Computed values

1. an O vacancy in amorphous InGaZnO4 of low density (4.75 g/cm³), 168-atom sample no. 7, Fermi level at the conduction band minimum, against ½O2: DFT (r2SCAN) (remark: a learned potential made the glass; not checked against measurements) E<sub>f</sub> + E<sub>m</sub> (lowest formation energy, long-range migration barrier), q = +2 3.97 eV